First-principles data

We ran r2SCAN on Sc2PtGe in No. 225 and found that its formation energy is -0.97 eV per atom. When SrSc2S4 in Pnma is calculated with r2SCAN+rVV10, the formation energy is -2.34 eV per atom. When Zr2N2S in P63/mmc is calculated with vdW-DF3-opt2, the formation energy is -1.91 eV per atom. We ran HSE06+D3 on ZrSnTe4 in No. 36 and found that its formation energy is -0.66 eV per atom. We ran r2SCAN on NiIr2 in No. 62 and found that its formation energy is 0.06 eV per atom. We ran r2SCAN on EuTb2S4 in No. 122 and found that its formation energy is -2.41 eV per atom. When Mg3Se2S in P-3m1 is calculated with HSEsol, the formation energy is -1.49 eV per atom. When NaHf3N4 in No. 194 is calculated with r2SCAN, the formation energy is -1.70 eV per atom. When rosiaite (lead metaantimonate) is calculated with r2SCAN, the formation energy is -1.54 eV per atom. When calcium chloride (CaCl2) in No. 60 is calculated with r2SCAN, the formation energy is -2.74 eV per atom. Experiment gives CaCl2 (deformed rutile, Pnnm) a formation enthalpy of -796 kJ/mol, or -2.75 eV/atom (298 K). When manganese(II) sulfate (MnSO4) in No. 63 is calculated with r2SCAN+U, the formation energy is -1.85 eV per atom. When it is measured, the formation enthalpy is -1065.2 kJ/mol (orthorhombic). We ran r2SCAN on Sr2Pd5Sb3 in No. 72 and found that its formation energy is -0.76 eV per atom. When Hg3SeS2 in No. 44 is calculated with r2SCAN+rVV10, the formation energy is -0.21 eV per atom. We ran r2SCAN+rVV10 on In2F3 in C2/m and found that its formation energy is -2.26 eV per atom. We ran r2SCAN+rVV10 on Sb2TeS2 in No. 166 and found that its formation energy is -0.15 eV per atom. When Sm2Dy3Ge4 in No. 14 is calculated with r2SCAN, the formation energy is -1.01 eV per atom. We ran r2SCAN on Ce2Ni3ZnSi4 in No. 115 and found that its formation energy is -0.74 eV per atom. When sodium zinc arsenate (NaZnAsO4) in No. 173 is calculated with r2SCANh, the formation energy is -1.72 eV per atom. When TmAu2 in No. 139 is calculated with r2SCAN, the formation energy is -0.97 eV per atom. When copper germanate (CuGeO3) in No. 14 is calculated with r2SCAN+U, the formation energy is -1.41 eV per atom. We ran r2SCAN on LaLu3S6 in No. 11 and found that its formation energy is -2.39 eV per atom. We ran r2SCAN on Pd7Tl in No. 225 and found that its formation energy is -0.11 eV per atom. When SrPd4Sb2 in No. 140 is calculated with r2SCAN+rVV10, the formation energy is -0.66 eV per atom. When Ca2CuSi in No. 38 is calculated with r2SCAN, the formation energy is -0.36 eV per atom.